Computed values

Na2Ni7O14 (space group P-1) by r2SCAN+U => rigidity modulus 40 GPa, Young's modulus of elasticity 100 GPa
Mg₃Se₂S (space group Cc, No. 9) by r²SCAN => rigidity modulus 19 GPa, Young's modulus of elasticity 50 GPa
Ti2In (space group P63/mmc), no spin by r²SCAN => formation energy per atom -0.2 eV per atom
PbTe2 (space group I4/mcm) by r2SCAN+rVV10 => computed Eg 0.0 eV
CrVS₃ (space group R3̄, No. 148) by r²SCAN => formation energy per atom -1.1 eV per atom
Mn₅(TeO₃)₄Cl₂ (space group P2₁/c, No. 14) by r2SCAN+U+rVV10 (remark: the magnetic order is undecided) => total magnetic moment per atom 0.2 μB per atom
MnB4 (space group Im-3m) by r²SCAN => rigidity modulus 139 GPa, Young's modulus of elasticity 349 GPa
V₈Cr (space group I4/mmm, No. 139) by r²SCAN => V/N 13 Å^3/atom
double perovskite Sr₂ScTaO₆ (space group P2₁/c, No. 14) by r²SCAN => V/N 13 Å^3/atom
Sb₂(SeO₃)₂(SeO₄) (space group C2/c, No. 15) by HSE06 => total magnetic moment per atom 0.0 μB per atom
Ag₂MgGeO₄ (space group I4̄, No. 82), (112) facet by r²SCAN => surface energy 0.9 J/m^2
Fe₄Ni₃ (space group P1̄, No. 2) by r2SCAN+DMFT at 600 K with a fixed double counting, paramagnetic => band gap of the paramagnetic state from DMFT 0.0 eV, largest equal-time local moment along one axis in DMFT 2.43 Bohr magnetons, DMFT long-time local moment along one axis in the paramagnetic state, maximum over sites 1.91 Bohr magnetons
Ba₈Sb₄H₂O (space group I4/mmm, No. 139) by r²SCAN => total magnetic moment per atom 0.0 μB per atom
sodium hexafluorostannate (Na₂SnF₆) (space group P4₂/mnm, No. 136) by the RPA on formation and cohesion (on r2SCAN's orbitals) (remark: from white Sn) => random-phase-approximation (RPA) formation energy -2.90 eV per atom
Sr3AlO4F (space group I4/mcm), (111) surface by r²SCAN => surface energy 1.1 J/m^2
Nd₂OsSi₂ (space group C2/m, No. 12) by ab initio molecular dynamics (r2SCAN+rVV10, at a learned potential's melting point) (remark: with its light atoms made heavier) => mean atomic D_liq at the calculated Tm (ab initio MD) 0.9 10⁻⁵ cm²/s
Fe10O11 (space group P-1) by r2SCAN+U => D_calc 5.57 g cm⁻³, energy relative to competing phases 41 meV per atom
Cu₉(PO₄)₈ (space group P1̄, No. 2) by r2SCAN+U => rigidity modulus 34 GPa, Young's modulus of elasticity 83 GPa
MnAl2Si (space group P63/mmc), (10-12) surface by r²SCAN => work function 4.2 eV
CaLa2S4 (space group I-42d), (213) surface by r²SCAN => surface energy 0.8 J/m^2
Ti₃S (space group Cmcm, No. 63) by r²SCAN => total magnetic moment per atom 0.0 μB per atom
Sc₅Ge₃ (space group P6₃/mcm, No. 193), (112̄2) facet by r²SCAN => surface energy 1.4 J/m^2
CaPo (space group Fm-3m) by r²SCAN => total magnetic moment per atom 0.0 μB per atom
CoC4H2O4·3H2O (space group Cc) by the RPA on the spins' coupling (on r2SCAN+U's orbitals) (remark: too small to rank the orders) => RPA ferromagnetic stabilization energy 0.0 meV per magnetic atom